First-principles data

Boltzmann transport with scattering in proportion to the density of states (r2SCAN's bands fitted to HSE06's, with spin-orbit coupling) gives rutile stannic oxide (P4$_{2}$/mnm, tetragonal) a Seebeck coefficient with 10²¹ holes per cm³ at 600 K, with scattering in proportion to the density of states of 41 μV/K.

Boltzmann transport with scattering in proportion to the density of states (r2SCAN's bands fitted to HSE06's, with spin-orbit coupling) gives ordered Hg$_{0.2}$Cd$_{0.8}$S (I$\bar{4}$, tetragonal) (temperature: 600, bands: hse06, doping: 21) a Seebeck coefficient with 10²¹ holes per cm³ at 600 K, with scattering in proportion to the density of states of 78 μV/K.